Computed values

With r²SCAN, we obtain for Se substituting for Cl in K4AuCl3 (Pm-3m) (1 in 12) a lattice constant a of 6.423 Å, a mean distance from the doped site to its 6 nearest neighbours of 3.307 Å and a change in volume per atom of 1.309 %.
Calculations on Mg4NbRh5 (P4/mmm) with r²SCAN yield a lattice constant a of 3.137 Å, a lattice constant c of 15.38 Å, a density of 7.731 g/cm³, a mean distance to the nearest neighbour of 2.663 Å and a shortest distance between two atoms of 2.641 Å.
Calculations on a Pb-for-Ag substitution (11-fold site) in La2Ag3Cu2 (C2/m) (sublattice concentration 1/12) with r²SCAN yield a lattice constant a of 10.36 Å, a lattice constant b of 4.182 Å, a lattice constant c of 7.086 Å, a mean distance from the doped site to its 11 nearest neighbours of 3.182 Å and a change in volume per atom of 2.248 %.
Calculations on a Ge-for-In substitution in BaCu3InS4 (Ama2) (sublattice concentration 1/4) with r²SCAN yield a lattice constant a of 10.53 Å, a lattice constant b of 10.73 Å, a lattice constant c of 6.688 Å, a mean distance from the doped site to its 4 nearest neighbours of 2.452 Å and a change in volume per atom of -0.539 %.
Calculations on a S-for-B substitution in ThRh2B2C (I4/mmm) (sublattice concentration 1/10) with r²SCAN yield a lattice constant a of 3.856 Å, a lattice constant c of 10.45 Å, a mean distance from the doped site to its nearest neighbour of 1.664 Å and a change in volume per atom of 1.760 %.
With r²SCAN, we obtain for a Li-for-Pd substitution (next to 3 La and 6 Zn) in La3Pd4Zn4 (C2/m) (sublattice concentration 1/12) a lattice constant a of 8.520 Å, a lattice constant b of 14.47 Å, a lattice constant c of 4.220 Å, a mean distance from the doped site to its 9 nearest neighbours of 2.858 Å and a change in volume per atom of 0.331 %.
With GGA-PBEsol, we obtain for a (100)-oriented slab of YZrAs (film thickness ~8 Å, plane indexed on the ordered lattice) a lattice constant a of 4.074 Å, a lattice constant b of 7.820 Å, a mean distance to the nearest neighbour of 2.842 Å and a height between the outermost atoms of 6.304 Å.
Calculations on YNbSi (P4/nmm) with r²SCAN yield a lattice constant a of 4.013 Å, a lattice constant c of 7.754 Å, a density of 5.581 g/cm³, a mean distance to the nearest neighbour of 2.811 Å and a shortest distance between two atoms of 2.732 Å.
With r²SCAN, we obtain for a Ga-for-Sn substitution in YRh5SnP2 (P4/mmm) (sublattice concentration 1/4) a lattice constant a of 4.010 Å, a lattice constant c of 8.539 Å, a mean distance from the doped site to its 12 nearest neighbours of 2.802 Å and a change in volume per atom of -0.873 %.
Calculations on V substituting for Ca in K2NiF4-type Ca2SiO4 (I4/mmm) (1 in 10) with r²SCAN yield a lattice constant a of 3.548 Å, a lattice constant c of 11.71 Å, a mean distance from the doped site to its 9 nearest neighbours of 2.476 Å and a change in volume per atom of -1.042 %.
With HSE, we obtain for a Pd-for-Ga substitution (site 1 of 2) in CaGa4O7 (C2/c) (with 12.5% palladium) a lattice constant a of 13.44 Å, a lattice constant b of 9.195 Å, a lattice constant c of 5.567 Å, a mean distance from the doped site to its 4 nearest neighbours of 2.018 Å and a change in volume per atom of -0.356 %.
Calculations on a W-for-Mo substitution (next to 4 Nb and 4 Ta) in ordered Ta0.25Nb0.75Mo (Pmmm) (sublattice concentration 1/16) with r²SCAN yield a lattice constant a of 3.217 Å, a lattice constant b of 4.555 Å, a lattice constant c of 9.107 Å, a mean distance from the doped site to its 8 nearest neighbours of 2.790 Å and a change in volume per atom of 0.059 %.
Calculations on YCo2P2 (P-3m1) with r²SCAN yield a lattice constant a of 3.717 Å and a lattice constant c of 6.350 Å.
Calculations on F substituting for O in Li6UO6 (R-3m) (1 in 24) with GGA-PBEsol yield a lattice constant a of 8.366 Å, a lattice constant c of 7.372 Å, a mean distance from the doped site to its 5 nearest neighbours of 2.072 Å and a change in volume per atom of 0.671 %.
With r²SCAN, we obtain for Ni substituting for Ti in NiAs-type TiSe (P63/mmc) (1 in 18) a lattice constant a of 3.489 Å, a lattice constant c of 6.561 Å, a mean distance from the doped site to its 6 nearest neighbours of 2.533 Å and a change in volume per atom of 0.833 %.
Calculations on a Sb-for-Mo substitution in TiMoS2Te2 (P-6m2) (sublattice concentration 1/4) with r²SCAN+rVV10 yield a lattice constant a of 3.506 Å, a lattice constant c of 13.12 Å, a mean distance from the doped site to its 6 nearest neighbours of 2.648 Å and a change in volume per atom of 5.369 %.